Computed values

r2SCAN+D3(BJ) run on C₆N₆O₃ (space group P2₁/c), at 2 GPa finished: computed Eg = 3.8 eV
HSE06 run on YRu2Cd3 (space group P6/mmm), at 5 GPa finished: computed Eg = 0.0 eV
HSE06+D3(BJ) run on C8H6N2O2S4 (space group P-1) finished: computed Eg = 1.8 eV
r²SCAN run on V₄C₂SnPb (space group P-6m2) finished: computed Eg = 0.0 eV
r2SCAN+rVV10 run on Ti₅Mo₄Al (space group P4/mmm) finished: computed Eg = 0.0 eV
OFR2 run on AlB₃As₄ (space group R3m), on the lattice of AlB3P4 finished: computed Eg = 0.0 eV
PBEsol run on InGaPSb (space group R3m), +1.5% uniaxial strain along [11-20] finished: computed Eg = 0.0 eV
TASK run on Fe₅Si₇ (space group I4mm) finished: computed Eg = 0.0 eV
SCAN0 run on Ca₄Sn₃O₁₀ (space group I4/mmm) finished: computed Eg = 5.0 eV
r²SCAN run on Mg₃HgS₄ (space group Pmm2) finished: computed Eg = 2.3 eV
HSE06 run on Mg₂SnCdSe₄ (space group C2/m), on the lattice of Mg2SnZnSe4 finished: computed Eg = 0.7 eV
SCAN0 run on C₂₄H₂₈N₂O₄ (space group C2/c), at 1 GPa finished: computed Eg = 3.1 eV